Computed values

Compound, Case, Functional, Remark, Thermodynamic transition level (+2/0) with respect to the valence band maximum of orthorhombic HfO2 [eV]
missing oxygen atom near the interface of o-HfO2(100) on a-Al2O3, "distance from interface 2 into o-HfO2: 0.1 Å, site bonded to 1 aluminum and 2 hafnium atoms", HISS, one site in one model; the same calculation in HSE06 missed its lab check, 5.00